Calculated properties

[DFT-r2SCAN] Ti on Zr's site in a stack of orthorhombic Hf0.5Zr0.5O2 between TiN(111) electrodes with 5.6 more O per nm², 3.0 Å from the electrode's outer plane at interface 2, at a site bonded to 6 O, 6.3×10¹³ per cm² (remark: one site in one model; the oxide holds a little charge at the Fermi level; only its sign was checked against measurements): electron injection barrier shift (positive = EWF increase) = 0.11 eV